tetragonal Ba2ZrPbO6 (space group P4/mmm), +2.4% biaxial strain in the (001) plane, other dimensions held by GGA-PBEsol -> calculated bandgap energy 0.31 eV
orthorhombic InAlPAs (space group Pmm2) by GW (G0W0 from PBEsol) -> calculated bandgap energy 1.67 eV
hexagonal ordered W0.5Mo0.5Te2 (space group P-6m2), -2.25% biaxial strain in the (0001) plane by rev-vdW-DF2 -> average volume per atom 24.6 A^3/atom
orthorhombic Ru2IrAg (space group Pmm2), +0.5% biaxial strain in the (001) plane by GGA-PBEsol -> distance from Ru to its farthest first-shell neighbor 2.971 Å, strain component in the direction normal to (001) -0.479 %
trigonal ordered Sn0.25Ge0.625Si0.125 (space group P3m1) by GGA-PBE -> average volume per atom 27.0 A^3/atom
orthorhombic HfMoTiN3 (space group Imm2) by GGA-PBE -> D(E) averaged from about 0.2 eV below to about 0.2 eV above EF 0.400 states/eV per atom
trigonal CdHgSTe (space group P3m1) by GGA-PBE -> bulk modulus B0 40 GPa
monoclinic ordered Si0.5Ge0.5 (space group P21/m), -1.2% biaxial strain in the (001) plane by GFN1-xTB (tight binding) -> E(ε) − E(0) 3.190 meV/atom, mean biaxial stress (tension positive) -1.849 GPa